Relaxed structures from a DFT study of the aqueous cleavage of the Si-Si bond of SiF3-SiH3 (a cluster model of silicon) by acid hydrolysis with H3O⁺; 3 further explicit waters

They can include metastable forms and fragments. Learned potentials proposed many of the starting structures.

The reactants' complex (3 F, 12 H, 4 O and 2 Si atoms, charge +1, singlet), relaxed in B3LYP-D4 in a continuum of water:
21
pbc="F F F"
F 0.778 -1.275 -0.842
Si 1.532 -0.927 0.532
F 2.068 -2.363 1.023
F 0.387 -0.585 1.606
Si 3.267 0.624 0.375
O -2.07 0.631 -0.574
O -2.578 -0.443 1.702
O 0.349 1.586 -0.367
O -1.839 -1.274 -2.28
H 2.969 1.743 1.296
H 4.519 -0.06 0.776
H 3.351 1.08 -1.03
H -2.011 -0.138 -1.251
H -1.141 1.037 -0.501
H -2.297 0.225 0.34
H -3.028 0.147 2.329
H -1.708 -0.618 2.097
H 0.37 2.339 0.248
H 0.632 1.953 -1.221
H -1.015 -1.733 -2.045
H -2.534 -1.949 -2.212

The products' complex (3 F, 12 H, 4 O and 2 Si atoms, charge +1, singlet), relaxed in B3LYP-D4 in a continuum of water:
21
pbc="F F F"
F 3.27 -0.425 0.742
Si 2.629 0.622 -0.261
F 3.478 1.955 -0.112
F 2.882 0.106 -1.738
Si -0.167 -2.327 -0.845
O -1.228 1.466 -1.452
O 1.074 0.845 -0.03
O -0.377 0.509 2.116
O -2.479 0.952 0.616
H -0.452 -1.466 -2.017
H -0.558 -3.725 -1.154
H -0.935 -1.848 0.328
H -0.235 1.13 2.851
H -1.405 0.829 -2.164
H 1.284 -2.287 -0.54
H -0.31 1.279 -1.154
H 0.588 0.722 0.844
H -1.743 0.741 1.277
H -0.306 -0.381 2.501
H -3.024 0.149 0.517
H -1.987 1.155 -0.327

An intermediate (3 F, 12 H, 4 O and 2 Si atoms, charge +1, singlet), relaxed in B3LYP-D4 in a continuum of water:
21
pbc="F F F"
F -1.983 1.947 1.893
Si -0.671 1.484 0.919
F 0.695 0.917 -0.09
F 0.298 1.302 2.23
Si -0.629 3.458 -0.342
O -0.927 -1.57 -1.344
O -1.463 0.059 0.454
O 1.09 -3.007 -0.491
O 2.324 -0.929 0.377
H -1.656 4.446 0.08
H -0.853 3.14 -1.778
H 0.708 4.103 -0.229
H 1.668 -0.163 0.22
H -0.187 -2.186 -1.032
H -1.718 -2.112 -1.523
H -1.155 -0.876 -0.572
H -2.351 -0.067 0.825
H 0.861 -3.672 0.182
H 1.573 -3.486 -1.188
H 2.502 -0.988 1.334
H 1.873 -1.8 0.075
